Calculated properties

With B3LYP-D4/C-PCM with 12 explicit outer waters, we obtain for [Pd(C₂O₄)₂]²⁻(aq) (square planar, singlet, ligand bound by 4 carboxyl O; ligand, in any protonation state: oxalate) an average Pd–O(carboxyl) bond length of 2.022 Å, a number of solute–H···OH₂ hydrogen bonds to the outer waters of 0.00 and a number of H-bonds accepted by the solute from the outer waters of 9.